{"formula": "aqueous H2PO4⁻ ion", "case": "singlet, protonated at phosphoryl O ×2; ligand, in any protonation state: phosphate", "xc": "B3LYP-D4/C-PCM with no outer waters", "O-H bond length of the most positive H [Å]": 0.972, "zero-point energy [kJ/mol]": 95.9}
{"formula": "dissociative electron attachment to gas-phase Cu(PF3) giving PF3⁻ and Cu", "xc": "CCSD(T)//ωB97X-D3(BJ)", "remark": "not checked against measurements", "thermochemical threshold energy at 0 K [eV]": 0.80}
{"formula": "CF2SO2OH + F⁻ channel of DEA to gaseous CF3SO3H", "case": "parent molecule: trifluoromethanesulfonic acid", "xc": "PBE0-D3(BJ)//ωB97X-D3(BJ)", "remark": "not checked against measurements", "thermochemical threshold energy at 0 K [eV]": 1.84}
{"formula": "a shorted capacitor of polar (Pca21) Hf0.5Zr0.5O2 (001) between W(110) electrodes", "case": "8 cation planes thick, ordered alloy, bcc W strained to fit the film, abrupt single-domain model, polarization counted from cubic fluorite, with 1/2 N added for each outermost cation at its top interface, polarized away from the top interface, at the interface that the polarization points away from", "xc": "r2SCAN+rVV10", "remark": "not checked against measurements", "areal density of contacts from the film's N to the electrode's W [per nm²]": 11.4, "shortest length of contacts from the film's N to the electrode's W [Å]": 2.00, "mean length of contacts from the film's N to the electrode's W [Å]": 2.09, "areal density of contacts from the film's O to the electrode's W [per nm²]": 17.7, "shortest length of contacts from the film's O to the electrode's W [Å]": 2.05, "mean length of contacts from the film's O to the electrode's W [Å]": 2.16}
{"formula": "gaseous CFClBr", "case": "name: bromochlorofluoromethyl radical", "xc": "ωB97M-V without VV10//ωB97X-D3(BJ)", "remark": "not checked against measurements", "mean static electronic polarizability [Å³]": 7.58}
{"formula": "a free-standing (110) film of 4 cation layers cut from rutile (P42/mnm) TiO2", "case": "2×1 cell, with 2 HCl taken up on each face per 38 Å² cell", "xc": "LDA on r2SCAN+rVV10 geometries", "remark": "not checked against measurements", "surface energy (mean of both faces, relative to the crystal and free HCl at 0 K) [J/m2]": -0.31, "energy change from the bare film (per HCl taken up, negative if favorable) [eV]": -1.288}
{"formula": "octafluorocyclobutane adsorbed on Si(100)-(2×1), with one H on each dimer atom", "case": "molecular adsorption, coverage 0.85 nm⁻²", "xc": "r2SCAN+rVV10", "remark": "not checked against measurements", "adsorption energy (negative if bound) [eV]": -0.30}
{"formula": "isolated neutral B–Ni diatomic system", "case": "lowest state found, classical two-body scattering using the repulsive portion of V(R), COM collision energy", "xc": "scalar-relativistic LDA", "remark": "not checked against measurements", "momentum-transfer cross section (at 100 eV) [Å²]": 1.69, "momentum-transfer cross section (at 300 eV) [Å²]": 0.985, "momentum-transfer cross section (at 1000 eV) [Å²]": 0.443, "momentum-transfer cross section (at 3000 eV) [Å²]": 0.180}
{"formula": "NH3 on fluorinated cubic bixbyite In2O3(111) with F_br at 3.4 nm⁻²", "case": "molecular adsorption, coverage 0.56 nm⁻²", "xc": "r2SCAN+rVV10", "shortest bond from adsorbate N to surface In [Å]": 2.29, "shortest hydrogen bond (N-H···F, from the adsorbate's H to the acceptor) [Å]": 1.81, "largest change in N-H bond length on adsorption [Å]": 0.013}
{"formula": "amorphous-phase InGaZnO4", "case": "O atom (bonded to 1 In and 1 Ga at 1.79 to 2.02 Å), undefected host, quenched structure no. 8", "xc": "r²SCAN", "remark": "such values missed their lab check; a learned potential made the glass", "quadrupole coupling C_Q of ¹⁷O [MHz]": -6.05, "field-gradient asymmetry η": 0.47}
{"formula": "w-aluminium nitride", "case": "aluminum self-interstitial, charge 0, spin 1/2, about Cs symmetry, nucleus: Al with 3 N at 1.85 to 2.00 Å and 6 Al at 2.30 to 2.57 Å, part of the defect, 2.3 Å from the atom with the most spin", "xc": "HSE06", "remark": "the isotropic part lacks core polarization", "isotropic ²⁷Al hyperfine coupling a [MHz]": -33.0, "axial ²⁷Al hyperfine coupling b (A∥ = a + 2b) [MHz]": 21.7}
{"formula": "Co at the Cu/TaN coincidence phase boundary, (111) plane of Cu against the N-terminated (0001) plane of WC-type TaN", "case": "areal solute density 1/0.66 nm⁻², commensurate 4:3 surface cells, θ = 30°, ε(TaN) = -0.6%, -0.6%", "xc": "PBEsol", "remark": "not checked against measurements; an idealized interface, with no sites tried inside the TaN", "segregation energy from a substitutional site in bulk Cu (negative if bound) (most stable site) [eV]": -0.48}
{"formula": "α-cristobalite SiO2(101) surface with 4.9 single silanol groups per nm²", "case": "band of the O-H stretch of weakly hydrogen-bonded OH bonded to Si (the higher in wavenumber of 2 such; one mode per cell) at the reacting site before the step Hf-O-H* + ZrCl4 → Hf-O-ZrCl3* + HCl (earlier: HfCl4 binds at O-H and loses Cl as HCl, then H2O replaces the grafted group's Cl with OH, releasing HCl (three times)), computational cell 1.6 nm² in area", "xc": "rev-vdW-DF2", "mean length of the stretching bonds [Å]": 0.977}
{"formula": "transition state in the aqueous cleavage of the Si-O bond of Si(CH3)2(OH)-OH (a cluster model of a low-k organosilicate) by H3PO4", "case": "3 further explicit waters, etchant at 1 mol/L, direct path with no adduct; at this point: Si-O forms, Si-O breaks and 2 H transfers", "xc": "B3LYP-D4/C-PCM", "Si-O distance (bond to the leaving group) [Å]": 1.818, "magnitude of the imaginary frequency [cm-1]": 96, "Si-O distance (forming bond) [Å]": 2.464, "angle between the forming bond and the bond to the leaving group [degrees]": 176}
{"formula": "orthorhombic disilicon dinitride oxide (Si2ON2)", "sg": "Cmc2_1", "case": "rhenium atom occupying a silicon lattice site", "xc": "r2SCAN with HSE06 band edges", "remark": "such peaks were too low in GaN", "emission peak if radiative (electron capture at charge +1) [eV]": 3.01}
{"formula": "pristine RuAl (110) facet", "case": "C atom (bonded to 3 H and N; C-N 1.47 Å; one of 6 alike) of intact adsorbed Ti(NMe2)4, surface concentration Γ = 1.00 nm⁻²", "xc": "r2SCAN on r2SCAN+rVV10 geometries", "Bader charge of C (ground state) [e]": 0.27, "Bader charge of C (with the core hole, counting its charge) [e]": -0.81, "adsorbate's gain of Bader electrons with the core hole (which overstates the charge transfer)": 0.57, "range of the initial-state C 1s shifts over the like atoms (highest less lowest) [eV]": 0.35}
{"formula": "cubic boron nitride (BN)", "sg": "F-43m", "case": "missing boron atom paired with a missing nitrogen atom, lowest formation energy configuration for each q", "xc": "DD-r2SCAN", "remark": "not checked against measurements", "lowest principal value of the elastic dipole (positive if it expands the crystal) (charge 0) [eV]": -2.6, "middle principal value of the elastic dipole (positive if it expands the crystal) (charge 0) [eV]": 15.7, "highest principal value of the elastic dipole (positive if it expands the crystal) (charge 0) [eV]": 15.7}
{"formula": "pristine Cu(110)", "case": "reaction aniline → NHPh* + H* (by N-H scission), A = 1.08 nm², P = 10 Pa", "xc": "transition-state theory on r2SCAN+rVV10", "remark": "this method missed its lab check on sticking probabilities", "Arrhenius activation energy of the reaction from the adsorbed state (250 °C) [eV]": 0.99, "log10 of the prefactor of the reaction from the adsorbed state in s⁻¹ (250 °C)": 13.2, "log10 of the rate constant of the reaction from the adsorbed state in s⁻¹ (250 °C)": 3.7, "log10 of the reverse rate constant in s⁻¹ (250 °C)": 2.7, "log10 of the reaction probability per collision (250 °C)": 0.0}
{"formula": "interstitial H in a stack of amorphous HfO2 between Pt(111) electrodes", "case": "1.9 Å from the electrode's outer plane at interface 1, 9.9×10¹³ per cm²", "xc": "PBEsol", "remark": "one site in one model; only its sign was checked against measurements", "shift of the electron barrier (positive if the effective work function rises) [eV]": -0.13}
{"formula": "tausonite (strontium titanium trioxide)", "case": "gallium atom occupying a strontium lattice site", "xc": "r²SCAN", "Bader charge of the Ga atom (defect charge +1) [e]": 1.92, "Bader charge of the Ga atom (defect charge -1) [e]": 0.78}
{"formula": "the gas-phase dissociative ionization e⁻ + YOCl → YCl⁺ + O + 2 e⁻", "xc": "B2GP-PLYP-D3(BJ)//ωB97X-D3(BJ)", "remark": "not checked against measurements", "thermochemical threshold energy at 0 K [eV]": 13.10}
{"formula": "In_Sn point defect in unsupported puckered 2D SnS", "xc": "r2SCAN+rVV10 + spin-orbit coupling", "remark": "such values missed their lab check", "transition level above valence band (+1/-1) [eV]": 0.77, "transition level below conduction band (+1/-1) [eV]": 1.01, "transition level relative to the vacuum level (+1/-1) [eV]": -4.19}
{"formula": "single Mg atom on freestanding pristine hexagonal bilayer SiO2", "xc": "r2SCAN+rVV10", "remark": "this method missed its lab check", "binding energy (at its deepest site, against the free atom, positive if bound) [eV]": 0.11, "energy relative to the free atom (at the transition state for passing through) [eV]": 1.21, "energy relative to bulk Mg (at its deepest site) [eV]": 1.70, "energy relative to bulk Mg (at the transition state for passing through) [eV]": 3.02}
{"formula": "Pca2_1 ZrO2 (011) slab in vacuum (8 cation layers)", "case": "polar c axis, +3% in-plane biaxial strain, unpassivated, face labels refer to the polarization before relaxation", "xc": "r2SCAN+rVV10", "remark": "not checked against measurements; the film left that phase as it relaxed, and what it became depends on the search", "spacing between cation layers 1 and 2 (counted from the polarization's positive face) [Å]": 1.029, "spacing between cation layers 2 and 3 (counted from the polarization's positive face) [Å]": 2.539, "spacing between cation layers 3 and 4 (counted from the polarization's positive face) [Å]": 1.166, "spacing between cation layers 4 and 5 (counted from the polarization's positive face) [Å]": 2.456, "spacing between cation layers 5 and 6 (counted from the polarization's positive face) [Å]": 1.166, "spacing between cation layers 6 and 7 (counted from the polarization's positive face) [Å]": 2.538}
{"formula": "lone Fe atom on a substrate-free pristine 1H-MoSe2 single layer", "case": "relaxed adsorption geometry", "xc": "r2SCAN+rVV10", "Bader charge of Fe [e]": 0.57, "Hirshfeld moment of Fe [μB]": 2.49, "net spin moment [μB]": 2, "shortest Fe-Se distance [Å]": 2.26, "shortest Fe-Mo distance [Å]": 2.59}
{"formula": "an extra Al atom in amorphous W64B20N16", "case": "relaxed from the largest voids, mean over sites", "xc": "r²SCAN", "remark": "not checked against measurements; a learned potential made the glass", "solution energy (against bulk Al) [eV]": 0.38}
{"formula": "CH3CHCH2* → CH2CHCH2* + H* on the Si-terminated NiSi2(111) surface", "xc": "rev-vdW-DF2", "remark": "not checked against measurements", "reaction energy (each species adsorbed separately) [eV]": 0.15}
{"formula": "amorphous In-Ga oxide (In:Ga = 1:1)", "case": "Ga atom (bonded to 5 O at 1.88 to 2.04 Å) (the higher in coupling of 2 such), defect-free, quenched sample 3", "xc": "r2SCAN with semicore states", "remark": "such values missed their lab check; a learned potential made the glass", "quadrupole coupling C_Q of ⁷¹Ga [MHz]": 15.9}
{"formula": "wurtzite gallium mononitride", "sg": "P6_3mc", "case": "scandium atom occupying a gallium lattice site paired with a missing gallium atom, net spin moment: 1 μB for charge -2, 0 μB for charge -3", "xc": "DD-r2SCAN", "remark": "such values missed their lab check", "emission width at 0 K (electron capture at charge -2) [eV]": 0.44, "emission width at 0 K (hole capture at charge -3) [eV]": 0.39}
{"formula": "C at the position of one O atom in amorphous Al2O3 between Mo(110) electrodes", "case": "in amorphous Al2O3, 7.9 Å from the outermost electrode layer at interface 1, site with 3 Al nearest neighbours, areal density 8.9×10¹³ cm⁻²", "xc": "r²SCAN", "remark": "one site in one model; includes another atom's leaving its site; includes a wider rearrangement of the stack; not checked against measurements", "formation energy at the electrode's Fermi level (against graphite and O2 molecules) [eV]": 7.81}
{"formula": "amorphous indium-zinc oxide (1:2 In:Zn)", "case": "Zn atom (bonded to 4 O; 3.47 Å from the defect) at an O vacancy (charge 0; the missing O was bonded to 1 In and 3 Zn; nearest metals In at 1.3 Å, Zn at 1.7 Å, Zn at 2.4 Å, Zn at 2.6 Å and Zn at 3.5 Å)", "xc": "HSE06 on r2SCAN geometries", "remark": "such values missed their lab check; a learned potential made the glass; the sign means little, as η is near 1", "quadrupole coupling C_Q of ⁶⁷Zn [MHz]": 24.5}
{"formula": "transfer of one N(CH3)2 ligand from adsorbed Ti(N(CH3)2)(NH2) onto the N/Ti-terminated TiN(100) surface to leave adsorbed Ti(NH2)", "xc": "RPBE//rev-vdW-DF2", "activation barrier from the adsorbed reactant [eV]": 1.98}